## amorphous InGaZnO4 of low density (5.53 g/cm³), O atom (bonded to 1 In and 2 Ga; 2.98 Å from the defect) at interstitial H (charge -1; as H on metal; nearest metals In at 1.7 Å, Zn at 2.7 Å, In at 2.7 Å, Zn at 3.9 Å and Ga at 3.9 Å)
DFT (r2SCAN) results
remark: such values missed their lab check; a learned potential made the glass; usually not the lowest form at this charge; includes a lasting rearrangement of the glass
¹⁷O quadrupolar coupling constant C_Q: 6.53 MHz
EFG tensor asymmetry: 0.39